DFT results

When a gallium substitutional on magnesium (Ga$_{Mg}$) in periclase (MgO) (charge 0, spin 1/2, about Oh symmetry, nucleus: Mg with 6 O at 2.10 to 2.11 Å, 5.16 Å from the atom with the most spin, mean of 24 alike) is calculated with PBEsol on HSE06 geometries (remark: this charge is never the stable one; the isotropic part lacks core polarization), the A$_{iso}$(²⁵Mg) is -1.22 MHz and the anisotropic ²⁵Mg hyperfine coupling constant b (A∥ = a + 2b) is -0.03 MHz.